Simulation summary

PBEsol+D3 predicts that Cu2C4N2H4IBr (space group P1) has a formation energy of -0.10 eV per atom.

SevenNet-l3i5+D3(BJ) (machine-learned potential) gives Cs2AgTlCl2F4 (space group I4/mmm) a volume of 23.8 Å³ per atom.

PET-OMat-S (machine-learned potential) predicts that Ba2Mg2P2O (space group P63/mmc) has an elastic constant C44 of 38.47 GPa, a Poisson's ratio (Hill average) of 0.272, a longitudinal speed of sound in a polycrystal of 4.814 km/s, a transverse speed of sound in a polycrystal of 2.693 km/s and an elastic Debye temperature of 308.2 K.

DD-RSH-CAM gives Cs3SO4H (space group P-43m) (on the lattice of Cs3SO4F) a theoretical smallest direct gap of 5.974 eV.

PET-OMAD-S+D3(BJ) (machine-learned potential) predicts that ZrS2 (space group R-3m) (+1% biaxial strain in the (0001) plane) has an energy relative to the unstrained cell of 1.948 meV/atom and a mean in-plane stress, positive in tension of 1.506 GPa.

DFT-PBEsol gives Ti2GaAl3 (space group Cmmm) a volume of 15.4 Å³ per atom.

EV93 gives Hf2SnS3Te3 (space group P3m1) a density of states within about 0.2 eV of the Fermi level of 0.280 states/eV per atom.

DFT-r2SCAN predicts that Ti3Si4C7 (space group R3m) (-2% biaxial strain in the (10-10) plane) has a static dielectric constant of 16.9.

BEEF-vdW gives Ba2Au4ZnGaIn2 (space group C222) (-1% (001) biaxial strain) a density of states within about 0.2 eV of the Fermi level of 0.584 states/eV per atom, an energy relative to the unstrained cell of 0.523 meV/atom and a mean in-plane stress, positive in tension of -0.382 GPa.

PET-OMat-S (machine-learned potential) gives InGa6As5Sb2 (space group Imm2) a formation energy of -0.24 eV per atom.

PBEsol+DMFT gives Sr2Ag2NiO2Se2 (space group I4/mmm) a largest lasting moment of a d shell in the paramagnet of 1.826 μB and a largest instantaneous moment of a d shell of 1.876 μB.

DFT-r2SCAN gives Mg2CdZnSe4 (magnesium cadmium zinc selenide) (space group Amm2) (remark: without LO-TO splitting) a highest zone-center phonon of 302 cm⁻¹.

DFT-r2SCAN predicts that LaYGaAl (space group F-43m) has a formation energy of -0.52 eV per atom.

DFT-PBEsol predicts that wurtzite aluminum monophosphide (space group P63mc) (external pressure of 1 GPa) has a volume of 20.2 Å³ per atom.

DFT-PBEsol predicts that intermetallic Ti2VSn (space group Ama2) has a lowest optical phonon at the zone centre (negative if imaginary) of 75.10 cm⁻¹.

MACE-MPA-0 (machine-learned potential) predicts that full-Heusler ZrRu2Sn has a lowest optical phonon at the zone centre (negative if imaginary) of 194.8 cm⁻¹.

r²SCAN-L gives intermetallic AuSn2 (space group Pnnm) (remark: doubtful: it includes the strain energy of another functional's geometry) a formation energy of -0.05 eV per atom. Experimentally, AuSn2 (ε, orthorhombic, Pbca) has a formation enthalpy of -42.5 kJ/mol.

DFT-PBEsol gives KLi2AsBr6 (space group R-3) a hole mass (harmonic mean over directions) of 2.195 m_e, a shear modulus (Hill average) of 7.53 GPa, a Young's modulus (Hill average) of 19.05 GPa, an elastic constant C11 of 33.38 GPa and an elastic constant C12 of 9.88 GPa.

PET-MAD-S 1.6 (machine-learned potential) gives Sc2InAlN4 (space group C2/m) (-2.4% uniaxial strain along [100]) (remark: without LO-TO splitting) a highest zone-center phonon of 695 cm⁻¹.

PET-OMat-S (machine-learned potential) gives TlCu3SeS (space group C2/m) a formation energy of -0.21 eV per atom.

r²SCAN+D3(BJ) predicts that InGa3P4 (indium gallium phosphide) (space group P3m1) has a volume of 21.3 Å³ per atom.

DFT-PBEsol predicts that CsAg2Cl3 (cesium silver chloride) (space group Immm) has a formation energy of -0.99 eV per atom.

DD-RSH-CAM predicts that Ba2LaTaO6 (barium lanthanum tantalum oxide) (space group C2/m) has a theoretical smallest direct gap of 6.366 eV.

DFT-r2SCAN predicts that Ba2ScTaO6 (space group P4/mmm) has an electron effective mass of 0.63 electron masses.

DFT (LDA) predicts that Ca2IrCdC (calcium iridium cadmium carbide) (space group P4/mmm) (with the lattice vectors of Ca2IrAgC) has a theoretical band gap of 0.00 eV.

DFT-HSE06 predicts that calcite calcium carbonate (space group R-3c) (+1.5% (10-10) biaxial strain) has a theoretical smallest direct gap of 7.218 eV.

DFT-PBEsol predicts that Be5Zr (space group P6/mmm) has a resistivity times mean free path, ρλ (along c) of 19.18 10⁻¹⁶ Ω m².

DFT-PBEsol gives BeMgCd2Te4 (beryllium magnesium cadmium telluride) (space group P-42m) ((001)-plane biaxial strain: +1.6%, cell clamped out of plane) a static dielectric constant of 10.6.

MACE-MPA-0 (machine-learned potential) gives SrLaAsS (space group R3m) (shear strain of +5.4% between the [11-20] and [0001] directions) an energy relative to the unstrained cell of 10.84 meV/atom and a shear stress of 2.214 GPa.

TM gives Zr4RuAlN2 (space group P-6m2) a density of states within about 0.2 eV of the Fermi level of 0.491 states/eV per atom.

r²SCAN+SOC predicts that intermetallic RhNiCu2 (space group Fm-3m) has a density of states within about 0.2 eV of the Fermi level of 1.172 states/eV per atom, a largest spin moment on one atom of 0.683 μB and a largest orbital moment on one atom, in size of 0.055 μB.

DFT-PBEsol predicts that Ba3Sc2Cu2O5Te2 (space group I4/mmm) (remark: doubtful) has a static dielectric constant of 24.9.